Crystal; Case; Functional; Remark; Result
organosilicate glass (SiCOH) with one methyl group to three Si (modelled as Si30C10O55H30); reaction Si-O + NH3 → Si-NH2 + H-O of one molecule with one Si-O bond, at one 1.63 Å bond picked for a low transition state, with the attacked Si bonded to 4 O, and the leaving O to 2 Si at an angle of 126° to the bond; r²SCAN on r²SCAN+rVV10 geometries; "barely checked against measurements; the glass is a bond-switching model; probably about 0.2 eV too low, to judge by coupled cluster on molecules"; "transition-state energy relative to the gas-phase molecule and pristine glass 0.77 eV; activation energy relative to the molecule's lowest-energy state next to the bond 1.02 eV"
CFBrI + Br channel of gas-phase CFBr2I dissociation; -; r²SCAN-D4//ωB97X-D3(BJ); not checked against measurements; bond dissociation energy at 0 K 2.34 eV
In interstitial in a-Ti37Al27C36; initial guess: largest voids, structure relaxed, mean across sites; r2SCAN; "not checked against measurements; a learned potential made the glass"; formation energy in the In-rich limit (bulk In reference) 1.18 eV
planar-constrained hexagonal h-AlN with 8.33% of the cations replaced by Sc; no applied stress, one SQS realization with cell contents Al44Sc4N48; LDA; -; "a-axis length 3.311 Å; cell parameter c 4.130 Å"